DFT results

When tetragonal Be2Hg3SSe4 (I-4m2) is calculated with DFT-LDA, the calculated energy band gap is 0.00 eV.
When orthorhombic Ti4MoSi3 (Cmmm) is calculated with rMS-RPBEl, the calculated energy band gap is 0.00 eV.
When SnHfWS6 (P3m1) is calculated with TPSS, the calculated energy band gap is 0.00 eV.
When Na2TaNbO6 (R3) is calculated with evGW@r2SCAN, the calculated energy band gap is 4.98 eV.